Simulation summary

DFT-PBE run on Bi2ScTiO6 (R3) (remark: doubtful: the cell and its end members may not have kept one structure) finished: mixing energy relative to BiScO3 and BiTiO3 in the R3c structure = 13.42 meV per atom